compound	space group	functional	calculated band gap Eg [eV]
monoclinic AgNa5As2	C2/m	HSE06	0.94
BaCaSnAs2	Cmc21	HSEsol	0.97